GGA-PBEsol gives intermetallic TaNb₂Mo₅(100) surface (I4/mmm) (film thickness 6.7 Å) a surface energy γ of 3.08 J/m^2.
r²SCAN predicts that intermetallic Fe₄NiAl₅(110) surface (P4/mmm) (film thickness 8.1 Å) has a surface energy γ of 1.37 J/m^2.
r2SCAN+D4+SOC gives ClCuI(100) surface (P-1) (film thickness 12.1 Å) (remark: doubtful: it includes the strain energy of another functional's geometry) a surface energy γ of 0.32 J/m^2.
WC predicts that intermetallic V₅Al₃(100) surface (I-4m2) (film thickness 9.2 Å) (remark: doubtful: it includes the strain energy of another functional's geometry) has a surface energy γ of 2.50 J/m^2.
HSE predicts that intermetallic LaPb(001) surface (I4₁/amd) (film thickness 22.1 Å) (remark: doubtful: it includes the strain energy of another functional's geometry) has a surface energy γ of 0.49 J/m^2.
r²SCAN gives the (110) surface of Hg2STe (I-42d) (4.4 Å film) a surface energy γ of 0.13 J/m^2.
PET-OMat-S (machine-learned potential) predicts that intermetallic Y₂Pd₂In(100) surface (P4/mbm) (film thickness 3.8 Å) has a surface energy γ of 1.18 J/m^2.
HSE gives the (100) surface of MgLa2Y (I-4m2) (4.9 Å film) (remark: doubtful: it includes the strain energy of another functional's geometry) a surface energy γ of 0.69 J/m^2.
PET-OMAD-S (machine-learned potential) predicts that the (11-20) surface of TiHf₂NbC₄ (titanium hafnium niobium carbide) (R3m) (film thickness 4.8 Å) has a surface energy γ of 3.80 J/m^2.
HSE predicts that the (11-20) surface of Ti₂SnN (titanium tin nitride) (P6₃/mmc) (film thickness 4.7 Å) (remark: doubtful: it includes the strain energy of another functional's geometry) has a surface energy γ of 1.61 J/m^2.
PET-MAD-S 1.6 (machine-learned potential) predicts that the (11-20) surface of CaAuSb (calcium gold antimonide) (P6₃mc) (film thickness 7.0 Å) has a surface energy γ of 0.76 J/m^2.
MACE-MPA-0 (machine-learned potential) gives the (100) surface of PtGaSi (platinum gallium silicide) (P4/nmm) (film thickness 10.2 Å) a surface energy γ of 0.91 J/m^2.
r²SCAN gives the (010) surface of LiP (lithium phosphide) (P2₁/c) (film thickness 9.8 Å) a surface energy γ of 0.77 J/m^2.
rev-vdW-DF2 predicts that the (110) surface of Ti2Mo2Ru (I4/mmm) (4.4 Å film) (remark: doubtful: it includes the strain energy of another functional's geometry) has a surface energy γ of 2.76 J/m^2.
MACE-MPA-0 (machine-learned potential) predicts that AsGa₃InN₃(010) surface (Cm) (film thickness 7.0 Å) has a surface energy γ of 0.41 J/m^2.
HSE predicts that orthorhombic perovskite CrO₃Sc(001) surface (film thickness 10.0 Å) (remark: not the ground state) has a surface energy γ of 1.81 J/m^2.